AuBiO4 (I-4) | r²SCAN | mean electron mass: 0.54 m_e
Cd2BN2Cl (C2/c) | r2SCAN-L | mean electron mass: 0.42 m_e
3R-Ta2CS2 (R-3m) | vdW-DF3-opt2 | density of states within about 0.2 eV of the Fermi level: 0.278 states/eV per atom
Co2Al2Si (P-3m1), +2% uniaxial strain along [0001] | LDA | density of states within about 0.2 eV of the Fermi level: 0.583 states/eV per atom | energy relative to the unstrained cell: 3.947 meV/atom | uniaxial stress, positive in tension: 5.117 GPa